Simulation summary

When Ti2GaAl6 [C2/m, monoclinic] is calculated with DFT-r2SCAN, the volume-normalized absorption cross section of a small nanosphere in water (400–700 nm) is 10 μm²/μm³ and the volume-normalized absorption cross section of a small nanosphere in water (700–1350 nm) is 3.4 μm²/μm³.

We ran DFT-r2SCAN on Sr5AgAu2 [I4/mcm, tetragonal] and found that its volume-normalized absorption cross section of a small nanosphere in water (400–700 nm) is 61 μm²/μm³ and its volume-normalized absorption cross section of a small nanosphere in water (700–1350 nm) is 5.3 μm²/μm³.

When Zr2Pt9Au [P4/mmm, tetragonal] is calculated with DFT-r2SCAN, the volume-normalized absorption cross section of a small nanosphere in water (400–700 nm) is 11 μm²/μm³ and the volume-normalized absorption cross section of a small nanosphere in water (700–1350 nm) is 3.8 μm²/μm³.

We ran DFT-r2SCAN on Sc8As3PS4 [R-3m] and found that its volume-normalized absorption cross section of a small nanosphere in water (400–700 nm) is 13 μm²/μm³ and its volume-normalized absorption cross section of a small nanosphere in water (700–1350 nm) is 19 μm²/μm³.

When Cr2TaO6 [P-31m, trigonal] is calculated with r2SCAN+U, the volume-normalized absorption cross section of a small nanosphere in water (400–700 nm) is 3.9 μm²/μm³ and the volume-normalized absorption cross section of a small nanosphere in water (700–1350 nm) is 5.8 μm²/μm³.

When AgZnAl2 [C2/m, monoclinic] is calculated with DFT-r2SCAN, the volume-normalized absorption cross section of a small nanosphere in water (400–700 nm) is 8.3 μm²/μm³ and the volume-normalized absorption cross section of a small nanosphere in water (700–1350 nm) is 1.8 μm²/μm³.

We ran r2SCAN+rVV10 on InGeTe3 [P2_1/m, monoclinic] and found that its volume-normalized absorption cross section of a small nanosphere in water (400–700 nm) is 11 μm²/μm³ and its volume-normalized absorption cross section of a small nanosphere in water (700–1350 nm) is 4.5 μm²/μm³.

We ran DFT-r2SCAN on La4Au2O [Cmce] and found that its volume-normalized absorption cross section of a small nanosphere in water (400–700 nm) is 30 μm²/μm³ and its volume-normalized absorption cross section of a small nanosphere in water (700–1350 nm) is 5.8 μm²/μm³.

When La4Os6O19 [I23, cubic] is calculated with DFT-r2SCAN, the volume-normalized absorption cross section of a small nanosphere in water (400–700 nm) is 3.7 μm²/μm³ and the volume-normalized absorption cross section of a small nanosphere in water (700–1350 nm) is 8.1 μm²/μm³.

We ran DFT-r2SCAN on HfMnNiAl5 [I4mm, tetragonal] and found that its volume-normalized absorption cross section of a small nanosphere in water (400–700 nm) is 12 μm²/μm³ and its volume-normalized absorption cross section of a small nanosphere in water (700–1350 nm) is 4.1 μm²/μm³.

When Mg5PdAu2Sn2 [P4/mbm, tetragonal] is calculated with DFT-r2SCAN, the volume-normalized absorption cross section of a small nanosphere in water (400–700 nm) is 12 μm²/μm³ and the volume-normalized absorption cross section of a small nanosphere in water (700–1350 nm) is 1.7 μm²/μm³.

We ran DFT-r2SCAN on CaYPt4In2 [P-6m2] and found that its volume-normalized absorption cross section of a small nanosphere in water (400–700 nm) is 23 μm²/μm³ and its volume-normalized absorption cross section of a small nanosphere in water (700–1350 nm) is 5.5 μm²/μm³.